Computed values

* H₂O₂ adsorbed on W(110)-(2×1)-O with 0.5 ML O in threefold hollows, coverage 0.88 per nm², reacted: split into 2 × OH (on W), 1 O-O bond opened: r²SCAN+rVV10 (remark: not checked against measurements; other products may be lower) reactive adsorption energy from the gas (negative if exothermic) -6.17 eV
* trimethylindium molecule adsorbed on the bare (110) surface of GaP, coverage 0.80 per nm², reacted: split into InC2H6 (on P) and CH3 (on Ga), 1 In-C bond opened: RPBE-D3//r²SCAN+rVV10 (remark: the same calculation in r2SCAN+rVV10 missed its lab check; other products may be lower) reactive adsorption energy from the gas (negative if exothermic) -1.61 eV
* Si₂H₆ adsorbate on a bare m-HfO₂(001) slab, coverage 0.95 per nm², reacted: split into Si2H5 (on Hf and O) and H (on Hf), 1 Si-H bond opened: HSE06-D3//r²SCAN+rVV10 (remark: not checked against measurements; the surface is metastable, as it has a lower form; other products may be lower) reactive adsorption energy from the gas (negative if exothermic) -2.36 eV
* CF₂ on α-cristobalite SiO₂(101) with 4.9 Si-H/nm², coverage 0.61 per nm², reacted: CHF2 (with H from the surface, on Si): r²SCAN+rVV10 (remark: not checked against measurements; other products may be lower) reactive adsorption energy from the gas (negative if exothermic) -2.74 eV
* HCOOH adsorbed on Si(100)-(2×1), with one F on each dimer atom, coverage 0.85 per nm², reacted: 1 of its O on 1 Si, its C on 1 Si, inserted into a surface bond, and in the surface 1 Si-Si bond opened: ωB97M-V//r²SCAN+rVV10 (remark: not checked against measurements; other products may be lower) reactive adsorption energy from the gas (negative if exothermic) -1.58 eV
* MoO₂Cl₂ adsorbed on GaN(101̄0), with one F on each top Ga and one H on each top N, coverage 1.01 per nm², reacted: MoO2FCl2 (with F from the surface, on F and Ga): r²SCAN+rVV10 (remark: not checked against measurements; other products may be lower) reactive adsorption energy from the gas (negative if exothermic) -1.23 eV
* EtSH adsorbed on GaAs(110), with one OH on each top Ga and one H on each top As, coverage 0.74 per nm², reacted: split into C2H5S (on Ga) and H (on O), 1 S-H bond opened: ωB97M-V//r²SCAN+rVV10 (remark: not checked against measurements; the surface is metastable, as it has a lower form; other products may be lower) reactive adsorption energy from the gas (negative if exothermic) -0.64 eV
* F2 adsorbed on bare rutile TiO2(110), coverage 0.87 per nm², reacted: split into 2 × F (on Ti), 1 F-F bond opened: HSE06-D3//r²SCAN+rVV10 (remark: not checked against measurements; depends on the slab's thickness; other products may be lower) reactive adsorption energy from the gas (negative if exothermic) -1.35 eV
* SiBr₄/cubic TaN(100) adsorption system (bare surface, distorted), coverage 0.65 per nm², reacted: split into SiBr2 (on N and Ta) and 2 × Br (on Ta), 2 Br-Si bonds opened: rev-vdW-DF2 (remark: the same calculation in r2SCAN+rVV10 missed its lab check; the thin slab distorts; the surface is metastable, as it has a lower form; other products may be lower) reactive adsorption energy from the gas (negative if exothermic) -4.38 eV
* H₂O₂ on hydroxylated wurtzite ZnO(0001) (5.6 bridging OH/nm²), coverage 0.92 per nm², reacted: split into O2H (on Zn) and H (on O), 1 O-H bond opened: rev-vdW-DF2//r²SCAN+rVV10 (remark: not checked against measurements; the slab has an unscreened polarization field; other products may be lower) reactive adsorption energy from the gas (negative if exothermic) -1.63 eV
* HfCp(NMe2)3 adsorbed on bare β-Si3N4(0001), coverage 0.67 per nm², reacted: split into HfC11H22N3 (on N and Si) and H (on N), 1 C-H bond opened: ωB97M-V//r²SCAN+rVV10 (remark: not checked against measurements; the surface is metastable, as it has a lower form; other products may be lower) reactive adsorption energy from the gas (negative if exothermic) -6.60 eV
* CF3C(OH)=CHC(O)CF3 adsorbed on the bare Ti(0001) surface, coverage 0.84 per nm², reacted: split into C5HO2F4 (on Ti), 2 × F (on Ti) and H (on Ti), 1 O-H and 2 C-F bonds opened: rev-vdW-DF2 (remark: the same calculation in r2SCAN+rVV10 missed its lab check; the program warned about an electronic state; other products may be lower) reactive adsorption energy from the gas (negative if exothermic) -11.35 eV
* NF3 adsorbed on fluorinated bixbyite In2O3(111), with 3.4 bridging F per nm², coverage 0.56 per nm², reacted: split into NO (with O from the surface, unbound) and 3 × F (on In), 3 F-N bonds opened: RPBE-D3//r²SCAN+rVV10 (remark: not checked against measurements; other products may be lower) reactive adsorption energy from the gas (negative if exothermic) -4.02 eV